Computed values

Q: What does HSE06 give for GdScO3 (space group Pnma)?
A: The computed electronic band gap is 6.18 eV.

Task: estimate the GGA-PBEsol result for tetragonal Pt4HgCdB2 (space group I-42m, No. 121).
Answer: cell volume per atom 18.2 Å^3/atom

Q: What does r²SCAN give for hexagonal TaSi2N4 (space group P6_3/mmc, No. 194)?
A: The largest atomic magnetic moment is 0.28 Bohr magnetons, the spontaneous magnetization is 0.00 T and the min(E_non-FM) − EFM is -47 meV per magnetic atom.

Task: estimate the r2SCAN+rVV10 result for tetragonal CuAlPo2 (space group I-42d, No. 122).
Answer: shear elastic modulus 21 GPa and E-modulus 55 GPa

Task: estimate the HSE06 result for triclinic SrMgBeN2 (space group P-1, No. 2).
Answer: cell volume per atom 13.1 Å^3/atom

Q: What does r2SCANh give for monoclinic W24N47H (space group C2, No. 5)?
A: The cell volume per atom is 20.0 Å^3/atom.

Task: estimate the a learned potential, on a structure that the potential relaxed and DFT didn't result for tetragonal PrReSi (space group P4/nmm, No. 129).
Answer: volume of the MLFF-optimized structure without DFT optimization 20.19 Å^3/atom, E_f (MLIP energy and geometry, not DFT-relaxed) -0.403 eV per atom and ML-potential decomposition energy (negative if stable, structure relaxed by the potential and not by DFT) 118 meV atom⁻¹

Q: What does r²SCAN give for La2Tl (space group P-6m2)?
A: The magnetic moment is 0.00 μB per atom.

Task: estimate the r²SCAN result for orthorhombic LiSr4BiTe3 (space group Pmmn, No. 59).
Answer: cell volume per atom 35.2 Å^3/atom

Task: estimate the r²SCAN result for the (120) facet of tetragonal Ca4Tc5O20 (space group I4_1/a, No. 88).
Answer: adsorption energy of intact H2 (r²SCAN) -0.10 eV

Q: What does r2SCAN+D4 give for Lu2YC (space group Immm)?
A: The density is 7.90 g/cm³, the ΔE vs. competing phases is 91 meV atom⁻¹ and the electronic density of states at the Fermi level N(EF) is 0.59 per eV per atom.

Q: What does r²SCAN give for the (130) surface of ScHf6TaGe16 (space group C2) (remark: on the HfTaGe6 side of (130), next to Hf and Ta)?
A: The r2SCAN dissociative adsorption energy of H2 (adjacent fragments) is -0.43 eV.

Q: What does r²SCAN give for the (10-17) facet of rhombohedral Th3ZrO8 (space group R-3m, No. 166)?
A: The surface formation energy is 1.03 J/m².

Task: estimate the r2SCAN+rVV10 result for IrTe2 (space group P-3m1).
Answer: magnetic moment 0.00 μB per atom

Task: estimate the r²SCAN result for TmRh2Si (space group Cmcm).
Answer: formation energy per atom -1.10 eV per atom

Task: estimate the r²SCAN result for the (010) facet of triclinic Mg4InGa7Te16 (space group P1, No. 1).
Answer: surface formation energy 0.42 J/m²

Q: What does r²SCAN give for NaPd8Se4Br8 (space group P-4m2)?
A: The formation energy per atom is -0.52 eV per atom.

Q: What does r2SCAN+rVV10 give for tetragonal tellurium dioxide (space group I4_1/a, No. 88)?
A: The formation energy per atom is -1.08 eV per atom.
In the lab, TeO2 (P41212) shows a formation enthalpy of -322.6 kJ/mol (298 K).

Q: What does HSE06 give for hexagonal Ba6Sc2Ti4O17 (space group P6_3/mmc, No. 194)?
A: The computed smallest direct gap is 4.28 eV, the bandgap calculated with spin–orbit coupling (SOC) is 4.28 eV, the density is 5.37 g/cm³ and the ΔE vs. competing phases is -20 meV atom⁻¹.

Q: What does r²SCAN give for tetragonal Tl2BaLa2O7 (space group P4_2/mnm, No. 136)?
A: The cell volume per atom is 16.4 Å^3/atom.

Task: estimate the r²SCAN result for cubic manganese monogermanide (space group P2_13, No. 198).
Answer: density 7.40 g/cm³, ΔE vs. competing phases 88 meV atom⁻¹, atomisation energy per atom 3.62 eV per atom and electronic density of states at the Fermi level N(EF) 0.41 per eV per atom

Q: What does the study of doping limits (r2SCAN, against HSE06's band edges) give for monoclinic MgGa2GeP4 (space group Pc, No. 7)?
A: The upper limit of the Fermi level under n-type doping, measured down from the CBM is 0.51 eV, the p-type Fermi level limit above Ev is 0.70 eV and the lesser of the p-type doping limit above EV and the n-type doping limit below EC is 0.51 eV.

Q: What does HSE06+D3 give for orthorhombic Cd5(SH)S4Br (space group Pmn2_1, No. 31)?
A: The computed electronic band gap is 2.36 eV.

Q: What does r2SCAN+rVV10 give for the (110) facet of monoclinic (SF6)(F2) (space group C2/m, No. 12)?
A: The surface formation energy is 0.07 J/m².